Computed values

Task: estimate the DD-RSH-CAM result for O incorporated on the P sublattice (O(P)) in zinc-blende indium phosphide (remark: not converged with the cell's size; this method missed its lab check on levels).
Answer: emission width at 300 K (hole capture at charge 0) 0.21 eV

Task: estimate the DFT-HSE06 result for Re incorporated on the Al sublattice (Re(Al)) in wurtzite aluminum nitride (space group P6₃mc).
Answer: emission width at 300 K (hole capture at charge 0) 0.58 eV